Computed values

Formula; Symmetry; Case; Functional; Remark; Segregation energy to the dislocation for charge state 0, sign chosen so that positive means attraction [eV]
Si; Fd-3m; Mo on Si's site at the perfect 60° dislocation, Burgers vector 1/2⟨110⟩, line along ⟨110⟩, glide plane (111), core structure: glide set, with a 5/7 ring and its core atoms paired along the line, one defect per 15.4 Å of line; r2SCAN; "this method missed its lab check; the clean dislocation would itself be charged"; 0.98